First-principles data

formula  symmetry  functional  result
Ga5Ca6  Immm  r²SCAN  per-atom electron population of the occupied Ga(4s) states 1.6; centre of gravity of the occupied Ga 4s states with respect to the Fermi energy -5.77 eV; per-atom electron population of the occupied Ga(4p) states 2.9; centre of gravity of the occupied Ga 4p states with respect to the Fermi energy -1.29 eV
Ho2Cu2In  P4/mbm  r²SCAN  per-atom electron population of the occupied Ho(5d) states 2.2; centre of gravity of the occupied Ho 5d states with respect to the Fermi energy -2.19 eV; per-atom electron population of the occupied Cu(3d) states 9.7; centre of gravity of the occupied Cu 3d states with respect to the Fermi energy -3.41 eV; per-atom electron population of the occupied In(5s) states 1.2; centre of gravity of the occupied In 5s states with respect to the Fermi energy -5.81 eV
LaScSi3  Cmcm  r²SCAN  per-atom electron population of the occupied La(5d) states 2.4; centre of gravity of the occupied La 5d states with respect to the Fermi energy -2.76 eV; per-atom electron population of the occupied La(4f) states 0.2; centre of gravity of the occupied La 4f states with respect to the Fermi energy -1.59 eV; per-atom electron population of the occupied Sc(3d) states 1.9; centre of gravity of the occupied Sc 3d states with respect to the Fermi energy -1.74 eV
FeCaSbO5  C2/c  r2SCAN+U  per-atom electron population of the occupied O(2p) states 5.2; occupied O 2p band center relative to the valence band maximum -2.36 eV
CsAg2AlF6  R-3  r²SCAN  per-atom electron population of the occupied Cs(5p) states 5.9; occupied Cs 5p band center relative to the valence band maximum -6.35 eV; per-atom electron population of the occupied Ag(4d) states 10; occupied Ag 4d band center relative to the valence band maximum -0.57 eV; per-atom electron population of the occupied Al(3p) states 0.5; occupied Al 3p band center relative to the valence band maximum -4.61 eV
V2ScO6  Cm  r2SCAN+U  per-atom electron population of the occupied Sc(3d) states 1.1; occupied Sc 3d band center relative to the valence band maximum -4.19 eV; per-atom electron population of the occupied V(3d) states 2.9; occupied V 3d band center relative to the valence band maximum -4.53 eV; per-atom electron population of the occupied O(2p) states 4.8; occupied O 2p band center relative to the valence band maximum -3.99 eV
LiGaSeS  Cc  r²SCAN  per-atom electron population of the occupied Ga(4s) states 1.0; occupied Ga 4s band center relative to the valence band maximum -6.95 eV; per-atom electron population of the occupied Ga(4p) states 1.7; per-atom electron population of the occupied Se(4p) states 4.7; occupied Se 4p band center relative to the valence band maximum -1.62 eV; per-atom electron population of the occupied S(3p) states 4.8
Gd3La13O24  P1  r²SCAN  per-atom electron population of the occupied La(5d) states 1.2; occupied La 5d band center relative to the valence band maximum -1.66 eV; per-atom electron population of the occupied La(4f) states 0.2; occupied La 4f band center relative to the valence band maximum -0.80 eV; per-atom electron population of the occupied Gd(5d) states 1.2; occupied Gd 5d band center relative to the valence band maximum -1.63 eV
ZnPb2O2Br2  C2/m  r2SCAN+rVV10  per-atom electron population of the occupied O(2p) states 5.0; occupied O 2p band center relative to the valence band maximum -2.78 eV; per-atom electron population of the occupied Br(4p) states 5.5; occupied Br 4p band center relative to the valence band maximum -2.27 eV
CrFeTl2F6  I4/mmm  r2SCAN+U  per-atom electron population of the occupied Tl(6s) states 1.9; occupied Tl 6s band center relative to the valence band maximum -4.61 eV; per-atom electron population of the occupied Tl(6p) states 0.5; occupied Tl 6p band center relative to the valence band maximum -5.86 eV; per-atom electron population of the occupied Fe(3d) states 6.1; occupied Fe 3d band center relative to the valence band maximum -3.91 eV
C4H3BrClN3  P21/c  r2SCAN+rVV10  per-atom electron population of the occupied C(2p) states 2.4; occupied C 2p band center relative to the valence band maximum -5.98 eV; per-atom electron population of the occupied H(1s) states 0.6; occupied H 1s band center relative to the valence band maximum -7.31 eV; per-atom electron population of the occupied N(2p) states 3.8; occupied N 2p band center relative to the valence band maximum -4.70 eV
Mo2NiBaO8  R-3  r2SCAN+U  per-atom electron population of the occupied O(2p) states 4.8; occupied O 2p band center relative to the valence band maximum -2.36 eV